First-principles data

compound, functional, hole mobility at 300 K (along c) [cm²/(V s)]
2H-aluminum monophosphide, PBEsol on HSE06 bands + spin-orbit coupling, 78.07